DFT results

With r2SCAN+rVV10, we obtain for a shorted capacitor of tetragonal (P4mm) PbTiO3 (001) between Pt(001) electrodes (13 cation planes thick, ending in PbO, fcc Pt strained to fit the film, abrupt single-domain model, at the interface that the polarization points toward) (remark: not checked against measurements) an areal density of contacts from the film's Pb to the electrode's Pt of 6.6 per nm², a shortest length of contacts from the film's Pb to the electrode's Pt of 2.66 Å and a mean length of contacts from the film's Pb to the electrode's Pt of 2.66 Å.